Simulation summary

* NbMoCu3Al3 (space group Pm): PET-MAD-S 1.6 (machine-learned potential) (remark: without LO-TO splitting) top zone-centre optical mode 373 1/cm
* NaO6ScSn2 (space group No. 121): DFT-PBE directionally averaged hole effective mass (harmonic mean) 1.095 m_0
* Ga3Al5N8 (space group Cm), -1% biaxial strain in the (001) plane: MACE-MPA-0 (machine-learned potential) cell volume per atom 11 Å3/atom
* N2TiZr (space group No. 123): LAK cell volume per atom 11 Å3/atom
* BiO3Ru (space group No. 161): SevenNet-l3i5 (machine-learned potential) (remark: without LO-TO splitting) top zone-centre optical mode 548 1/cm
* FeNiPdPt (space group No. 47), uniaxially strained by +2% along [001]: optB86b-vdW N(E) within ~0.2 eV of EF 0.911 states/eV per atom, average vF 2.862 10⁵ m/s, DOS spin polarization near EF -60.53 %, max. atomic spin moment ms 3.157 μ_B
* SSeZr (space group No. 164): r2SCAN+D3(BJ) Hill shear modulus 24.94 GPa, Young's modulus (Voigt–Reuss–Hill average) 60.92 GPa, elastic constant C11 130.3 GPa, elastic constant C12 26.35 GPa, elastic constant C13 8.84 GPa
* Fe2PtNi9 (space group P4/mmm): DFT-PBEsol N(E) within ~0.4 eV of EF 1.016 states/eV per atom, DOS spin polarization near EF -49.94 %, max. atomic spin moment ms 2.735 μ_B
* C3Hf5N3Nb (space group No. 156), (0001) in-plane biaxial strain of -0.5%: DFT-PBE cell volume per atom 12 Å3/atom
* Na3AsTe4 (space group I-42m), at 3 GPa: PET-OMAD-S (machine-learned potential) cell volume per atom 26 Å3/atom
* CrMoSe6 (space group No. 6), under 3 GPa: rVV10 N(E) within ~0.2 eV of EF 0.340 states/eV per atom
* Ni3Sb2Sn2 (space group No. 12), uniaxially strained by +1% along [001]: PET-OMat-S (machine-learned potential) cell volume per atom 19 Å3/atom
* PdTe2 (space group Pa-3), at 3 GPa: DFT-PBE (remark: without LO-TO splitting) top zone-centre optical mode 181 1/cm
* Ge2O8SiSn (space group No. 1), (001) in-plane biaxial strain of -2.25%: HSE06@PBE computed lowest direct bandgap 5.198 eV
* LN (LiNbO3) (space group No. 221): DFT-PBEsol D_calc 4.064 g cm⁻³, ⟨dNN⟩ 2.124 Å, length of lattice vector a 3.924 Å, mean distance between the lithium site and the 12 closest atoms 2.774 Å [experiment: LiNbO3 (trigonal, R3c): density 4.64 g/cm³ (X-ray density)]
* As3Mg2Sn2 (space group No. 160), under biaxial strain of -3% in the (10-10) plane, other dimensions fixed: DFT-PBE N(E) within ~0.2 eV of EF 0.307 states/eV per atom, strain energy per atom 14.15 meV per atom, average in-plane stress (σxx + σyy)/2 (tensile > 0) -3.470 GPa